compound, case, functional, remark, transition level above valence band of amorphous InGaZnO4 (+2/0) [eV]
an O vacancy with added S near the interface of amorphous Al2O3 on amorphous InGaZnO4, 0.6 Å into the amorphous Al2O3 from interface 1, HSE06, one site in one model; includes a wider rearrangement of the stack; this method missed its lab check, 2.09